{"formula": "Al2Mn2La", "sg": "I4/mmm", "xc": "r2SCAN", "density [g/cc]": 4.76, "atomisation energy per atom [eV per atom]": 3.80, "D(E_F) [per eV per atom]": 0.514}